- Sc3Al5O12 [Ia-3d, No. 230]: the study of doping limits (r2SCAN, against HSE06's band edges) E_CBM − E_pin for n-type doping -0.12 eV, p-type Fermi-level pinning energy above the valence-band maximum 1.24 eV
- Mg2V4O9 [C2/c]: r²SCAN (remark: 32% if the elements aren't told apart) area fraction of the dominant facet family in the Wulff shape 22 %
- La27CrIr17 [P1, No. 1], (0 1 2) face: r²SCAN specific surface energy 0.90 J/m^2
- SiS [Cmcm, No. 63]: r2SCAN+D4 vacuum-level shift from one side of a freestanding layer to the other 0.00 eV
- Co5Sn7 [I4mm, No. 107]: r²SCAN (remark: another defect is cheaper) E_form of the lowest-energy stoichiometric antisite pair 1.80 eV
- Ca7Ga3N2 [Cmmm, No. 65]: r²SCAN theoretical density 3.11 g/cm^3, ΔE vs. competing phases 19 meV/atom, cohesive energy of the solid 3.43 eV per atom, D(EF) 0.46 per eV per atom
- Cd2ZnSe3 [Imm2]: r²SCAN theoretical density 5.48 g/cm^3, ΔE vs. competing phases 8 meV/atom, cohesive energy of the solid 2.65 eV per atom
- ordered Ga0.25Al1.75O3 [R-3, No. 148], Cu interstitial defect: the study of a defect (r2SCAN, against HSE06's band edges) energy of formation of the defect with the Fermi energy at the gap centre, in the growth limit that favours it 5.32 eV, copper interstitial defect formation energy relative to the pure element, with the Fermi level at midgap 5.32 eV